Simulation summary

## La3FeO5 in No. 12
r2SCAN+U results
remark: the magnetic order is undecided
net magnetic moment μ: 0.00 μB/atom